AuAlS₂ [P4₂/m]
functional: GW (G0W0@HSE06)
calculated band gap E_g: 4.54 eV